non-crystalline InGaZnO4, In atom (bonded to 6 O at 2.14 to 2.38 Å), pristine, quenched model 6
functional: r2SCAN with semicore states
remark: such values missed their lab check, which had only other elements; a learned potential made the glass
¹¹⁵In quadrupolar coupling constant C_Q: -232 MHz